* monoclinic ZnSi4N4 (#14): DFT-HSE06 calculated direct gap Eg^dir 1.25 eV
* trigonal Ta2Zr2LiC3O2 (#156): DFT-r2SCAN magnetic moment 0.00 μB per atom
* rhombohedral Ta5C4N (#160), H interstitial: DFT-r2SCAN binding energy of a single interstitial H atom -0.58 eV, volume occupied by a single inserted H atom 2.3 Å^3, change in total cell magnetisation on addition of one hydrogen atom 0.00 Bohr magnetons
* K3VO3(O2) (Cm): DFT-r2SCAN calculated VBM–CBM gap 3.35 eV
* orthorhombic sodium carbide (#71): r2SCAN+rVV10 magnetic moment 0.00 μB per atom
* monoclinic GdLi2SiO3N (001) surface (#8): DFT-r2SCAN (remark: may be polar) surface formation energy 1.75 J/m2
* pyrochlore Rh2Lu2O7: DFT-r2SCAN formation energy per atom -2.29 eV atom⁻¹
* tetragonal AlZn3Au2RhNi2 (#107): DFT-r2SCAN calculated VBM–CBM gap 0.00 eV
* Ca2SiS4 (Pnma): DFT-r2SCAN shear modulus G 21 GPa, Young modulus 54 GPa
* Ti9Au2C6Cl4 (P-31m): DFT-r2SCAN mean atomic volume 14.2 A^3/atom
* HgZn2Si3As6 (C2): DFT-r2SCAN shear modulus G 44 GPa, Young modulus 109 GPa
* Ti2Ta2O9 (C2/c), start: r²SCAN: GW (G0W0@r2SCAN) calculated VBM–CBM gap 4.03 eV